DFT results

With rev-vdW-DF2, we obtain for SiH4* on Cl-precovered Ir(111), 7.8 Cl nm⁻² (lateral cell area: 1.03 nm²) (remark: a pose with a barely broken bond is lower; an adsorbed state may be short-lived; only a state on top of the layer, and a chemisorbed one may have been missed; it may split as it lands; the search may have missed a lower arrangement of the layer) a r(Si–H) within the adsorbate of 1.49 Å.